{"compound": "SiO2 on relaxed Si0.75Ge0.25(001)", "system": "Ge dangling bond (backed by two Si and one Ge) (charge -1; 1.0 Å into the Si0.75Ge0.25 from the interface; nearest its centre are Ge at 0.0 Å, Si at 2.4 Å and Si at 2.5 Å) in a stack", "method": "PBEsol on HSE06 geometries", "remark": "atoms' shifts narrowly missed their lab check; one small model of the interface; the alloy is an ordered stand-in", "defect-induced initial-state Ge 2p core-level shift for one atom 0.0 Å from the defect center [eV]": -1.00, "defect-induced initial-state Si 2p core-level shift for one atom 2.4 Å from the defect center [eV]": -0.52, "defect-induced initial-state Si 2p core-level shift for one atom 2.5 Å from the defect center [eV]": -0.49, "defect-induced initial-state Ge 2p core-level shift for one atom 2.5 Å from the defect center [eV]": -0.54, "defect-induced initial-state O 1s core-level shift for one atom 3.0 Å from the defect center [eV]": -0.47, "defect-induced initial-state O 1s core-level shift for one atom 3.1 Å from the defect center [eV]": -0.36}
{"compound": "pseudomorphic Si0.5Ge0.5/Si(001)", "system": "Ge vacancy (charge 0; 4.9 Å into the Si0.5Ge0.5 from the interface; nearest its centre are Ge at 2.0 Å, Si at 2.0 Å and Ge at 2.1 Å) in a stack", "method": "PBEsol on HSE06 geometries", "remark": "atoms' shifts narrowly missed their lab check; one small model of the interface", "defect-induced initial-state Ge 2p core-level shift for one atom 3.6 Å from the defect center [eV]": 0.10, "defect-induced initial-state Ge 2p core-level shift for one atom 3.8 Å from the defect center [eV]": -0.04, "initial-state contribution to the defect-induced Si 2p binding-energy shift ΔEB, averaged over 4 atoms at a distance of 3.9 Å from the defect center [eV]": -0.08, "defect-induced initial-state Ge 2p core-level shift for one atom 3.9 Å from the defect center [eV]": -0.07, "defect-induced initial-state Si 2p core-level shift for one atom 4.0 Å from the defect center [eV]": -0.09, "defect-induced initial-state Ge 2p core-level shift for one atom 4.0 Å from the defect center [eV]": -0.08}